Simulation summary

1. cubic AlF6LiRb2 (space group Fm-3m): TPSS calculated VBM–CBM gap 7.95 eV
2. Ti2Rh4SiGe (space group Cmmm), -0.75% biaxial strain in the (001) plane: PBEsol lattice constant a 5.504 angstrom, cell parameter along the b axis 7.038 angstrom, unit-cell edge length c 5.576 angstrom, density 9.350 g/cm^3, mean nearest-neighbour distance 2.628 angstrom, minimum first-shell distance around Si 2.623 angstrom